First-principles data

## bare Si(100), with buckled dimers (p(2×2)), surface Si atom (bonded to 3 Si, and to Mo of the adsorbate; 0.4 Å below the adsorbate-free surface's top heavy atom) beside reacted MoO2Cl2 (split into ClMoO2 (on Si) and Cl (on Si)), coverage 0.85 per nm²
r²SCAN on r²SCAN+rVV10 geometries results
remark: other products may be lower
net Bader charge of the silicon atom in the ground state: 0.04 e
Bader charge of Si with the core hole (hole charge included): -1.26 e